Computed values

Formula & Symmetry & Method & Result & measured \\
\hline
Ag$_2$BAsS$_4$ & Pmn2$_1$ & r2SCAN shifted to the HSE06 gap & refractive index extrapolated to infinite wavelength 2.96; ion-clamped dielectric constant 8.75; n at 589 nm 3.63; birefringence Δn at long wavelengths 0.757; birefringence value (Δn) at λ = 589 nm 1.703; threshold energy for direct absorption of 1 per micrometer 2.05 eV & - \\
sodium cobalt fluoride (Na$_2$CoF$_4$) & Pbam & r2SCAN+U shifted to the HSE06 gap & refractive index extrapolated to infinite wavelength 1.42; ion-clamped dielectric constant 2.02; n at 589 nm 1.43; birefringence Δn at long wavelengths 0.012; birefringence value (Δn) at λ = 589 nm 0.013; reciprocal dispersive power 79 & - \\
cesium bismuth mercury sulfide (CsBiHg$_2$S$_4$) & I222 & r2SCAN+rVV10 shifted to the HSE06 gap & refractive index extrapolated to infinite wavelength 2.51; ion-clamped dielectric constant 6.28; n at 589 nm 2.90; birefringence Δn at long wavelengths 0.428; birefringence value (Δn) at λ = 589 nm 0.587; threshold energy for direct absorption of 1 per micrometer 2.16 eV & - \\
C15H12N2O2 & P21 & r2SCAN+rVV10 shifted to the HSE06 gap & refractive index extrapolated to infinite wavelength 1.87; ion-clamped dielectric constant 3.48; n at 589 nm 1.95; birefringence Δn at long wavelengths 0.465; birefringence value (Δn) at λ = 589 nm 0.574; reciprocal dispersive power 13 & - \\
GeO$_2$N & Pm & r2SCAN+rVV10 shifted to the HSE06 gap & refractive index extrapolated to infinite wavelength 1.63; ion-clamped dielectric constant 2.65; n at 589 nm 1.64; birefringence Δn at long wavelengths 0.070; birefringence value (Δn) at λ = 589 nm 0.073; reciprocal dispersive power 53 & - \\
chalconatronite (Na$_2$Cu(CO$_3$)$_2$·3H$_2$O) & - & r2SCAN+rVV10 shifted to the HSE06 gap & refractive index extrapolated to infinite wavelength 1.53; ion-clamped dielectric constant 2.33; n at 589 nm 1.54; birefringence Δn at long wavelengths 0.080; birefringence value (Δn) at λ = 589 nm 0.087; reciprocal dispersive power 44 & refractive index = 1.53 (chalconatronite, at 589 nm) \\
Na2SnSi2O7 & P-1 & r2SCAN shifted to the HSE06 gap & refractive index extrapolated to infinite wavelength 1.63; ion-clamped dielectric constant 2.65; n at 589 nm 1.64; birefringence Δn at long wavelengths 0.008; birefringence value (Δn) at λ = 589 nm 0.008; reciprocal dispersive power 64 & - \\
Sn$_2$GeS$_4$ & P2$_1$/m & r2SCAN+rVV10 shifted to the HSE06 gap & refractive index extrapolated to infinite wavelength 2.89; ion-clamped dielectric constant 8.37; n at 589 nm 3.29; birefringence Δn at long wavelengths 0.114; birefringence value (Δn) at λ = 589 nm 0.226; threshold energy for direct absorption of 1 per micrometer 2.31 eV & - \\